First-principles data

## CoMnB in No. 62
r2SCAN results
spin-spiral stabilization energy relative to the most stable collinear configuration: 0.0 meV per magnetic atom
turn angle per unit length of the magnetic spiral: 0 ° per nm
deviation from collinearity of the nearest mutually rotated spins in the spin spiral: 0.00 degrees
relative reduction in the energy cost of a spin twist due to competing magnetic couplings: 0.00 %

## In6FeCu5O13 in No. 187
r2SCAN+U results
spin-spiral stabilization energy relative to the most stable collinear configuration: 11.2 meV per magnetic atom
turn angle per unit length of the magnetic spiral: 725 ° per nm
spin-spiral wavelength λ: 5 Å
deviation from collinearity of the nearest mutually rotated spins in the spin spiral: 60 degrees

## Ge2TcO6 in P-31m
r2SCAN results
spin-spiral stabilization energy relative to the most stable collinear configuration: 0.2 meV per magnetic atom

## YMnNiGe2 in P4/nmm
r2SCAN results
spin-spiral stabilization energy relative to the most stable collinear configuration: 0.0 meV per magnetic atom
turn angle per unit length of the magnetic spiral: 0 ° per nm
deviation from collinearity of the nearest mutually rotated spins in the spin spiral: 0.00 degrees
relative reduction in the energy cost of a spin twist due to competing magnetic couplings: 40 %

## InRuO4 in P2/c
r2SCAN results
spin-spiral stabilization energy relative to the most stable collinear configuration: 0.2 meV per magnetic atom

## LuMoO4 in C2/c
r2SCAN+U results
spin-spiral stabilization energy relative to the most stable collinear configuration: 0.0 meV per magnetic atom
deviation from collinearity of the nearest mutually rotated spins in the spin spiral: 0.00 degrees
turn angle per unit length of the magnetic spiral: 0 ° per nm

## CoMnTiO4 in Imma
r2SCAN+U results
spin-spiral stabilization energy relative to the most stable collinear configuration: 0.7 meV per magnetic atom
turn angle per unit length of the magnetic spiral: 240 ° per nm
spin-spiral wavelength λ: 15 Å
deviation from collinearity of the nearest mutually rotated spins in the spin spiral: 72 degrees

## Sr3MnO4 in Pca21
r2SCAN results
spin-spiral stabilization energy relative to the most stable collinear configuration: 2.6 meV per magnetic atom
deviation from collinearity of the nearest mutually rotated spins in the spin spiral: 74 degrees

## KIrO4 in I41/amd
r2SCAN results
spin-spiral stabilization energy relative to the most stable collinear configuration: 1.9 meV per magnetic atom
turn angle per unit length of the magnetic spiral: 276 ° per nm
spin-spiral wavelength λ: 13 Å
deviation from collinearity of the nearest mutually rotated spins in the spin spiral: 56 degrees

## ReCu2Cl6 in No. 147
r2SCAN+rVV10 results
spin-spiral stabilization energy relative to the most stable collinear configuration: 1.6 meV per magnetic atom
turn angle per unit length of the magnetic spiral: 497 ° per nm
spin-spiral wavelength λ: 7 Å
deviation from collinearity of the nearest mutually rotated spins in the spin spiral: 60 degrees

## FeF3 in P21/m
r2SCAN+U results
spin-spiral stabilization energy relative to the most stable collinear configuration: 3.1 meV per magnetic atom
turn angle per unit length of the magnetic spiral: 177 ° per nm
spin-spiral wavelength λ: 20 Å
deviation from collinearity of the nearest mutually rotated spins in the spin spiral: 70 degrees

## OsTiScO6 in No. 102
r2SCAN+U results
spin-spiral stabilization energy relative to the most stable collinear configuration: 0.0 meV per magnetic atom
relative reduction in the energy cost of a spin twist due to competing magnetic couplings: 50 %
deviation from collinearity of the nearest mutually rotated spins in the spin spiral: 0.00 degrees
turn angle per unit length of the magnetic spiral: 0 ° per nm

## GaFeMnNi3O8 in No. 160
r2SCAN+U results
spin-spiral stabilization energy relative to the most stable collinear configuration: 0.0 meV per magnetic atom
turn angle per unit length of the magnetic spiral: 0 ° per nm
deviation from collinearity of the nearest mutually rotated spins in the spin spiral: 0.00 degrees
relative reduction in the energy cost of a spin twist due to competing magnetic couplings: 35 %

## ThCoSn in P4/nmm
r2SCAN results
spin-spiral stabilization energy relative to the most stable collinear configuration: 0.0 meV per magnetic atom
turn angle per unit length of the magnetic spiral: 0 ° per nm
deviation from collinearity of the nearest mutually rotated spins in the spin spiral: 0.00 degrees
relative reduction in the energy cost of a spin twist due to competing magnetic couplings: 25 %

## Al4CuCo2Mn in No. 65
r2SCAN results
spin-spiral stabilization energy relative to the most stable collinear configuration: 0.0 meV per magnetic atom
turn angle per unit length of the magnetic spiral: 0 ° per nm
deviation from collinearity of the nearest mutually rotated spins in the spin spiral: 0.00 degrees
relative reduction in the energy cost of a spin twist due to competing magnetic couplings: 15 %

## Rh3GaFeCu3O9 in No. 156
r2SCAN+U results
spin-spiral stabilization energy relative to the most stable collinear configuration: 21.6 meV per magnetic atom
turn angle per unit length of the magnetic spiral: 768 ° per nm
spin-spiral wavelength λ: 5 Å
deviation from collinearity of the nearest mutually rotated spins in the spin spiral: 60 degrees

## CaFeSnP3O12 in No. 161
r2SCAN+U results
spin-spiral stabilization energy relative to the most stable collinear configuration: 0.0 meV per magnetic atom
relative reduction in the energy cost of a spin twist due to competing magnetic couplings: 0.00 %
deviation from collinearity of the nearest mutually rotated spins in the spin spiral: 0.00 degrees
turn angle per unit length of the magnetic spiral: 0 ° per nm

## GaFe3O6 in No. 8
r2SCAN+U results
spin-spiral stabilization energy relative to the most stable collinear configuration: 4.4 meV per magnetic atom
turn angle per unit length of the magnetic spiral: 256 ° per nm
spin-spiral wavelength λ: 14 Å
deviation from collinearity of the nearest mutually rotated spins in the spin spiral: 78 degrees

## FeMnYSrO6 in No. 146
r2SCAN+U results
spin-spiral stabilization energy relative to the most stable collinear configuration: 0.0 meV per magnetic atom
turn angle per unit length of the magnetic spiral: 0 ° per nm
deviation from collinearity of the nearest mutually rotated spins in the spin spiral: 0.00 degrees

## ScFeCoO4 in No. 160
r2SCAN+U results
spin-spiral stabilization energy relative to the most stable collinear configuration: 6.1 meV per magnetic atom
turn angle per unit length of the magnetic spiral: 347 ° per nm
spin-spiral wavelength λ: 10 Å
deviation from collinearity of the nearest mutually rotated spins in the spin spiral: 57 degrees

## Ca2Mg4NiSe7 in R-3m
r2SCAN results
spin-spiral stabilization energy relative to the most stable collinear configuration: 0.8 meV per magnetic atom
turn angle per unit length of the magnetic spiral: 232 ° per nm
spin-spiral wavelength λ: 15 Å
deviation from collinearity of the nearest mutually rotated spins in the spin spiral: 79 degrees

## MnHfGe in No. 189
r2SCAN results
spin-spiral stabilization energy relative to the most stable collinear configuration: 0.0 meV per magnetic atom
turn angle per unit length of the magnetic spiral: 0 ° per nm
deviation from collinearity of the nearest mutually rotated spins in the spin spiral: 0.00 degrees
relative reduction in the energy cost of a spin twist due to competing magnetic couplings: 15 %

## FeWB in No. 62
r2SCAN results
spin-spiral stabilization energy relative to the most stable collinear configuration: 0.0 meV per magnetic atom
turn angle per unit length of the magnetic spiral: 0 ° per nm
deviation from collinearity of the nearest mutually rotated spins in the spin spiral: 0.00 degrees

## Sc2FeCuO5 in No. 187
r2SCAN+U results
spin-spiral stabilization energy relative to the most stable collinear configuration: 16.4 meV per magnetic atom
turn angle per unit length of the magnetic spiral: 749 ° per nm
spin-spiral wavelength λ: 5 Å
deviation from collinearity of the nearest mutually rotated spins in the spin spiral: 60 degrees

## FeInO3 in P63/mmc
r2SCAN+U results
spin-spiral stabilization energy relative to the most stable collinear configuration: 12.1 meV per magnetic atom
turn angle per unit length of the magnetic spiral: 721 ° per nm
spin-spiral wavelength λ: 5 Å
deviation from collinearity of the nearest mutually rotated spins in the spin spiral: 60 degrees

## MnMgCaN2 in No. 156
r2SCAN results
spin-spiral stabilization energy relative to the most stable collinear configuration: 20.2 meV per magnetic atom
turn angle per unit length of the magnetic spiral: 747 ° per nm
spin-spiral wavelength λ: 5 Å
deviation from collinearity of the nearest mutually rotated spins in the spin spiral: 60 degrees

## MnLiP in No. 166
r2SCAN results
spin-spiral stabilization energy relative to the most stable collinear configuration: 3.2 meV per magnetic atom
turn angle per unit length of the magnetic spiral: 339 ° per nm
spin-spiral wavelength λ: 11 Å
deviation from collinearity of the nearest mutually rotated spins in the spin spiral: 69 degrees

## Mn4NbSi2 in No. 136
r2SCAN results
spin-spiral stabilization energy relative to the most stable collinear configuration: 0.0 meV per magnetic atom
turn angle per unit length of the magnetic spiral: 0 ° per nm
deviation from collinearity of the nearest mutually rotated spins in the spin spiral: 0.00 degrees
relative reduction in the energy cost of a spin twist due to competing magnetic couplings: 60 %

## FeRhO3 in R3c
r2SCAN+U results
spin-spiral stabilization energy relative to the most stable collinear configuration: 0.0 meV per magnetic atom
relative reduction in the energy cost of a spin twist due to competing magnetic couplings: 5 %
deviation from collinearity of the nearest mutually rotated spins in the spin spiral: 0.00 degrees
turn angle per unit length of the magnetic spiral: 0 ° per nm

## BaNiSe2O6 in No. 148
r2SCAN+U results
spin-spiral stabilization energy relative to the most stable collinear configuration: 0.6 meV per magnetic atom
turn angle per unit length of the magnetic spiral: 228 ° per nm
spin-spiral wavelength λ: 16 Å
deviation from collinearity of the nearest mutually rotated spins in the spin spiral: 60 degrees

## NbFeBa4O8 in No. 14
r2SCAN+U results
spin-spiral stabilization energy relative to the most stable collinear configuration: 0.0 meV per magnetic atom
deviation from collinearity of the nearest mutually rotated spins in the spin spiral: 0.00 degrees
turn angle per unit length of the magnetic spiral: 0 ° per nm

## GaFe3O4F4 in No. 26
r2SCAN+U results
spin-spiral stabilization energy relative to the most stable collinear configuration: 6.7 meV per magnetic atom
turn angle per unit length of the magnetic spiral: 292 ° per nm
spin-spiral wavelength λ: 12 Å
deviation from collinearity of the nearest mutually rotated spins in the spin spiral: 89 degrees